Crystal  Space group  Method  Remark  Result
NiP2O6  C2/c  r²SCAN+U  not an altermagnet  current spin polarization along the optimal direction 0.00 %; maximum altermagnetic splitting ΔE_max 0.00 eV; average AM spin splitting 0.000 eV
AlFeHf  No. 38  DFT (r2SCAN)  not an altermagnet  current spin polarization along the optimal direction 0.00 %; maximum altermagnetic splitting ΔE_max 0.00 eV; average AM spin splitting 0.000 eV
Rh3Co2Ca2B4  No. 69  DFT (r2SCAN)  not an altermagnet  current spin polarization along the optimal direction 0.00 %; maximum altermagnetic splitting ΔE_max 0.00 eV; average AM spin splitting 0.000 eV
MgCu5O8  No. 119  r²SCAN+U  not an altermagnet  current spin polarization along the optimal direction 0.00 %; maximum altermagnetic splitting ΔE_max 0.00 eV; average AM spin splitting 0.000 eV
Fe5Si  P-3m1  DFT (r2SCAN)  not an altermagnet  current spin polarization along the optimal direction 0.00 %; maximum altermagnetic splitting ΔE_max 0.00 eV; average AM spin splitting 0.000 eV
NaGdTiO4  Pbcm  r²SCAN+U  not an altermagnet  current spin polarization along the optimal direction 0.00 %; maximum altermagnetic splitting ΔE_max 0.00 eV; average AM spin splitting 0.000 eV
TlNiP3O9  R3  r²SCAN+U  not an altermagnet  current spin polarization along the optimal direction 0.00 %; maximum altermagnetic splitting ΔE_max 0.00 eV; average AM spin splitting 0.000 eV
CoO2 (cobalt dioxide)  No. 12  r²SCAN+U  not an altermagnet  current spin polarization along the optimal direction 0.00 %; maximum altermagnetic splitting ΔE_max 0.00 eV; average AM spin splitting 0.000 eV
Co2FeO4 (iron cobaltite)  No. 74  DFT (r2SCAN)  not an altermagnet  current spin polarization along the optimal direction 0.00 %; maximum altermagnetic splitting ΔE_max 0.00 eV; average AM spin splitting 0.000 eV
BaCoSbH2  P63/mmc  DFT (r2SCAN)  not an altermagnet  current spin polarization along the optimal direction 0.00 %; maximum altermagnetic splitting ΔE_max 0.00 eV; average AM spin splitting 0.000 eV
Cu3SiO4  No. 121  r²SCAN+U  not an altermagnet  current spin polarization along the optimal direction 0.00 %; maximum altermagnetic splitting ΔE_max 0.00 eV; average AM spin splitting 0.000 eV
Ga5Ni5Ce2  No. 47  DFT (r2SCAN)  not an altermagnet  current spin polarization along the optimal direction 0.00 %; maximum altermagnetic splitting ΔE_max 0.00 eV; average AM spin splitting 0.000 eV
CdCo3N  No. 221  DFT (r2SCAN)  not an altermagnet  current spin polarization along the optimal direction 0.00 %; maximum altermagnetic splitting ΔE_max 0.00 eV; average AM spin splitting 0.000 eV
MnRh2O4  Fd-3m  DFT (r2SCAN)  not an altermagnet  current spin polarization along the optimal direction 0.00 %; maximum altermagnetic splitting ΔE_max 0.00 eV; average AM spin splitting 0.000 eV
Ga4Fe3Sc2  No. 36  DFT (r2SCAN)  -  current spin polarization along the optimal direction 7 %; maximum altermagnetic splitting ΔE_max 0.27 eV; average AM spin splitting 0.034 eV; energy by which the lowest altermagnetic ordering is favored over its best non-AM competitor 0.0 meV per magnetic atom
Na2Ni7O14  P-1  r²SCAN+U  not an altermagnet  current spin polarization along the optimal direction 0.00 %; maximum altermagnetic splitting ΔE_max 0.00 eV; average AM spin splitting 0.000 eV